Computed values

| compound | space group | case | theory | remark | result |
|---|---|---|---|---|---|
| tetragonal AlCrMo | No. 107 | (110) surface, film thickness 6.5 Å | GGA-PBEsol | doubtful | DOS near EF (about ±0.2 eV) 0.812 states/eV per atom |
| Zn3P2 | Ia-3 | S substituting for P (site 1 of 2), 1 in 16 | GGA-PBEsol | - | ΔE_sub -0.32 eV |
| cubic RbF | No. 225 | (001) surface, film thickness 8.2 Å | DFT-LDA | - | ⟨dNN⟩ 2.709 Å; vertical distance between the film's topmost and bottommost nuclei 5.455 Å; smallest interatomic separation 2.691 Å |
| tetragonal FeTi2Hf | No. 123 | - | DFT-LDA | - | mean atomic volume 15.0 Å³/atom |
| α-Li3N | - | neutral H_i defect, (0001) biaxial strain ε = +1%, 32-atom cell, Li-rich limit | DFT-LDA | doubtful: it includes the strain energy of another functional's geometry | formation energy E_f 0.08 eV |
| orthorhombic SnZnCa2 | No. 38 | (010) surface, film thickness 4.4 Å | GGA-PBE | doubtful | DOS near EF (about ±0.2 eV) 0.231 states/eV per atom |
| hexagonal MoVN2 | No. 194 | Ni_V defect, site fraction 1/8 | GGA-PBE | - | DOS near EF (about ±0.4 eV) 0.468 states/eV per atom |
| TaC | F-43m | (110) surface, 10.2 Å film | DFT-LDA | - | computed bandgap 0.00 eV |